The Al–H complex (Al(Hf)–H(i)) in hafnia (HfO2) in Pca21, orthorhombic (charge +1, spin 1/2, about C1 symmetry, nucleus: Hf with 7 O at 2.04 to 2.23 Å, 2.04 Å from the atom with the most spin) was studied in PBEsol on HSE06 geometries (remark: a lower, rearranged state exists; the electron may be partly the host's own; the isotropic part lacks core polarization), where its ¹⁷⁷Hf isotropic hyperfine parameter a_iso equals -19.8 MHz and its axial part (A∥ − A_iso)/2 of the ¹⁷⁷Hf hyperfine tensor equals 0.28 MHz.

Hf-site Ge (Ge(Hf)) in hafnium silicate (HfSiO4) in I41/amd, tetragonal (charge +1, spin 1/2, about C1 symmetry, nucleus: Hf with 8 O at 2.06 to 2.37 Å, 2.16 Å from the atom with the most spin) was studied in PBEsol on HSE06 geometries (remark: the isotropic part lacks core polarization), where its ¹⁷⁷Hf isotropic hyperfine parameter a_iso equals -11.0 MHz and its axial part (A∥ − A_iso)/2 of the ¹⁷⁷Hf hyperfine tensor equals 0.21 MHz.